Formula & System & Theory & Remark & Result \\
\hline
O at the asymmetric 35.4° grain boundary (1 -4 1)/(-11 -4 5) (Σ27) in fcc Cu & energetically lowest configuration sampled, 2.46 solute atoms per square nanometre & LAK + Landauer transport & the same calculation in r2SCAN missed its lab check on pure metals' clean boundaries; the solute changed the boundary's structure & specific resistance added to the clean boundary's 0.332 fΩ m²; specific resistance 0.503 fΩ m²; mean electron reflection probability 36.2 %; Landauer conductance per area 0.7198 ×10¹⁵ S/m² \\
interstitial O at the 52.2° Σ75 asymmetric GB in bcc Mo with (3 -4 0)/(2 -11 10) planes & ML-potential energy ranking 1 of 142 (1 = lowest energy), solute loading 0.67 atoms per nm² & r²SCAN + Landauer transport & this method missed its lab check on pure metals' clean boundaries & specific resistance added to the clean boundary's 0.013 fΩ m²; specific resistance 0.958 fΩ m²; mean electron reflection probability (incident from the (3 -4 0) grain) 53.4 %; mean electron reflection probability (incident from the (2 -11 10) grain) 52.6 %; Landauer conductance per area 0.5534 ×10¹⁵ S/m² \\
O-doped asymmetric (9 -5 -4 -3)/(-3 8 -5 -7) grain boundary (77°) in hcp Ru & energetically lowest configuration sampled, 2.17 solute atoms per square nanometre & PBEsol + Landauer transport & the same calculation in r2SCAN missed its lab check on pure metals' clean boundaries; the solute changed the boundary's structure & specific resistance added to the clean boundary's 0.073 fΩ m²; specific resistance 0.780 fΩ m²; mean electron reflection probability (incident from the (9 -5 -4 -3) grain) 53.5 %; mean electron reflection probability (incident from the (-3 8 -5 -7) grain) 57.0 %; Landauer conductance per area 0.7089 ×10¹⁵ S/m² \\